Computed values

Task: estimate the rev-vdW-DF2 result for Mo(NH3)P(PF3)2 on β-Mo2N(001) with both Mo and N atoms in the terminating layer.
Answer: Mo-N bond length within the adsorbate 2.28 Å